Calculated properties

1. CaPd₂Bi₂ (space group P2₁/m, No. 11): r²SCAN nearest neighbours (Pd–Bi) 2.73 Å, nearest neighbours (Ca–Pd) 3.04 Å
2. LiTiCoSn (space group F-43m): r²SCAN energy above hull 25 meV/atom, cohesive energy 3.95 eV/atom, density 6.92 g/cm³, formation energy with spin-orbit coupling -0.384 eV/atom
3. NaCo₂(SO₃)₂(OH)·H₂O (space group P1̄, No. 2): HSE06 calculated least direct gap 4.65 eV
4. Hf₆CoCu (space group I4/mmm, No. 139): r²SCAN quadrupole coupling size (Cu) 9.72 MHz, highest NQR line (Cu) 4.86 MHz
5. LiNbO3-type zinc metastannate (space group R3c, No. 161): r²SCAN distance to the next valence band 0.00 eV
6. C₆H₄Cl₂CuN₂ (space group P2₁/c, No. 14): r2SCAN+rVV10 energy above hull 283 meV/atom, cohesive energy 4.88 eV/atom, density 2.02 g/cm³
7. Cs2KCr2Cl7 (space group I4/mmm): HSE06 calculated band gap 0.43 eV
8. Sr₆Sn₂N (space group Fm3̄m, No. 225): r²SCAN electrons outside the atoms per formula unit 0.46